Simulation summary

formula  symmetry  case  functional  result
C9H6FeO8  No. 2  at 1.5 GPa  rVV10  lowest optical phonon at the zone centre (negative if imaginary) 42.43 cm⁻¹
AlB5N4P2  P-6m2  -  GFN1-xTB (tight binding)  lowest optical phonon at the zone centre (negative if imaginary) -495.6 cm⁻¹
InAl2  P-3m1  -3% biaxial strain in the (0001) plane, other dimensions held  r²SCAN  lowest optical phonon at the zone centre (negative if imaginary) 51.75 cm⁻¹
La3Mg4Sc  P4/mmm  -  SevenNet-l3i5 (machine-learned potential)  lowest optical phonon at the zone centre (negative if imaginary) 42.85 cm⁻¹
TiIrCu4  F-43m  -  HSE  lowest optical phonon at the zone centre (negative if imaginary) 82.21 cm⁻¹
intermetallic NbMoPtAl5  No. 25  -  HSE  lowest optical phonon at the zone centre (negative if imaginary) 105.8 cm⁻¹
GaAl3Sb4 (gallium aluminum antimonide)  No. 215  -  GGA-PBEsol  lowest optical phonon at the zone centre (negative if imaginary) 54.92 cm⁻¹; birefringence (extraordinary less ordinary index) 0.000
Ta4VCo5  P4/mmm  -  MACE-MPA-0 (machine-learned potential)  lowest optical phonon at the zone centre (negative if imaginary) 40.13 cm⁻¹
SnBiTe3 (tin bismuth telluride)  No. 11  -  PET-MAD-S 1.6 (machine-learned potential)  lowest optical phonon at the zone centre (negative if imaginary) 33.07 cm⁻¹
intermetallic Sc2Rh4PbAl  No. 123  -  HSE  lowest optical phonon at the zone centre (negative if imaginary) 106.9 cm⁻¹
C5Si2TiV2  No. 156  -  PET-OMat-S (machine-learned potential)  lowest optical phonon at the zone centre (negative if imaginary) 64.28 cm⁻¹
C6H10N2O4  No. 72  -  r2SCAN+D3(BJ)  lowest optical phonon at the zone centre (negative if imaginary) 68.07 cm⁻¹